Computed values

| crystal | space group | system | theory | result |
|---|---|---|---|---|
| AgTi3 | P4/nmm | (100) surface, 5.7 Å thin film | r²SCAN | mean nearest-neighbour distance 2.735 Å; film thickness t from the outermost nuclear positions 5.443 Å; smallest interatomic separation 2.666 Å |
| CuCaO2 | Cmmm | (110) surface, 8.1 Å thin film | r2SCAN+D3(BJ)-ATM | electron work function 5.94 eV |